[r²SCAN] amorphous oxide with a metal composition of In:Ga:Zn = 2:1:2, O atom (bonded to 1 In and 2 Ga; 2.26 Å from the defect) at interstitial H (charge -1; as a hydroxyl; nearest metals Ga at 2.3 Å, Ga at 2.5 Å, Ga at 2.6 Å, Zn at 2.6 Å and In at 2.6 Å) (remark: not checked against measurements; a learned potential made the glass; metals trap two of the electrons, and in HSE06 such forms are almost never as stable as charge +1; includes a lasting rearrangement of the glass; without the cell's charged background, about 0.2 eV higher per unit of positive charge; with the core hole its sign may differ): O 1s XPS binding energy shift (initial-state approximation) referenced to the mean of all O sites in the defect-free film = 0.29 eV, initial-state chemical shift of the O 1s XPS binding energy from the same atom's defect-free value = -0.25 eV
[r²SCAN] In-Zn-O in the amorphous phase (In:Zn at. ratio 5:1), O atom (bonded to 3 In; 2.88 Å from the defect) at interstitial H (charge +1; as a hydroxyl; nearest metals Zn at 2.4 Å, In at 2.7 Å, In at 2.8 Å, In at 3.0 Å and In at 3.5 Å) (remark: not checked against measurements; a learned potential made the glass; without the cell's charged background, about 0.2 eV higher per unit of positive charge; with the core hole its sign may differ): O 1s XPS binding energy shift (initial-state approximation) referenced to the mean of all O sites in the defect-free film = 0.06 eV, initial-state chemical shift of the O 1s XPS binding energy from the same atom's defect-free value = 0.09 eV